Calculated properties

## GaN(0001) with 0.75 ML OH and 0.25 ML H2O on the top-layer Ga atoms, band of the torsion of OH bonded to Ga (mixed with the Ga-O stretch of OH2 bonded to Ga; the 3rd highest in wavenumber of 4 such; 2 modes per cell), in-plane cell area of 1.0 nm²
GGA-PBEsol results
remark: the slab has an unscreened polarization field
intensity-weighted band centre (harmonic): 486 cm-1

## reaction of adsorbed TiCl4 with adsorbed AlCl2 to give adsorbed AlCl3 and adsorbed TiCl3 on Al-terminated γ-TiAl(110)
harmonic transition-state theory on rev-vdW-DF2 results
remark: this method missed its lab check on barriers
200 °C forward rate constant per site at unit coverages, log10(k/s⁻¹): 8.4
300 °C forward rate constant per site at unit coverages, log10(k/s⁻¹): 9.1
400 °C forward rate constant per site at unit coverages, log10(k/s⁻¹): 9.6
base-10 logarithm of the per-site reverse rate constant in s⁻¹ at 300 °C and unit coverages: 11.4